bare GaAs(110), S atom (in F3S, which has no bond to the surface; bonded to 3 F) of reacted SF6 (split into F3S (with no bond to the surface) and 3 × F (on Ga)), coverage 0.74 per nm²; r²SCAN+rVV10 (remark: other products may be lower); shortest S–F bond: 1.53 Å; longest S–F bond: 1.57 Å; perpendicular height above the outermost heavy atom of the adsorbate-free substrate: 1.4 Å